Computed values

monoclinic PtSeSO₈ in Cm, #8 by HSE06+D3 -> calculated band gap 3.65 eV
orthorhombic Fe₃Ni₃Zn₂C₂ in Fmmm, #69 by DFT (LDA) (remark: doubtful: it includes the strain energy of another functional's geometry) -> formation energy -0.05 eV per atom
double perovskite Sr2AlTaO6 in Fm-3m, +2.4% uniaxial strain along [001] by DFT-HSE06 -> calculated band gap 5.16 eV
Sc2ZrIn in Pmm2 by DFT-HSE06 -> calculated band gap 0.00 eV
MnZn3Te4 in P-42m, -1.6% biaxial strain in the (110) plane by DFT-PBEsol -> calculated band gap 0.79 eV
tetragonal In₂GaAlN₄ in P-42m, #111, -3% equibiaxial strain in (001) by PET-OMat-S (machine-learned potential) -> energy relative to the unstrained cell 16.15 meV/atom, mean in-plane stress, positive in tension -6.601 GPa
orthorhombic Sm₆Zn₂CuAl₃ in Cmmm, #65 by DFT-PBEsol -> net magnetic moment 2.96 μB per atom
monoclinic InGaAl₂As₂Sb₂ in P2, #3 by DFT-HSE06 -> volume 27.3 Å³ per atom
trigonal Ge₃SeTe₂ in P3m1, #156, +2.4% (0001) biaxial strain, out-of-plane dimension fixed by DFT (LDA) -> energy relative to the unstrained cell 11.72 meV/atom, mean in-plane stress, positive in tension 3.026 GPa
triclinic Mg₂Cd₂SeS₃ in P1, #1 by WC -> volume 23.4 Å³ per atom
Mo2TaNbC4 in Pmmm by DFT-PBEsol -> lowest optical phonon at the zone centre (negative if imaginary) 74.49 cm⁻¹
tetragonal ZrMo₅ in P4/mmm, #123 by DFT-PBEsol (remark: without LO-TO splitting) -> highest zone-center phonon frequency 264 cm⁻¹